Simulation summary

Calculations on ordered GeSe1.5S0.5 in P1, No. 1 with PBEsol (remark: doubtful: the cell and its end members may not have kept one structure) yield an energy of mixing from GeSe2 and GeS2 in the Fdd2 structure of 0.998 meV/atom.

With LDA, we obtain for Ge6Se7S5 in P1 (remark: doubtful: it includes the strain energy of another functional's geometry) an energy of mixing from GeSe2 and GeS2 in the Fdd2 structure of -0.700 meV/atom.

With r2SCAN, we obtain for Ge2SeS3 in P1 (remark: doubtful: it includes the strain energy of another functional's geometry) an energy of mixing from GeSe2 and GeS2 in the Fdd2 structure of 2.486 meV/atom.

With optB88-vdW, we obtain for Ge3SeS5 in C2, No. 5 (remark: doubtful: it includes the strain energy of another functional's geometry) an energy of mixing from GeSe2 and GeS2 in the Fdd2 structure of 6.821 meV/atom.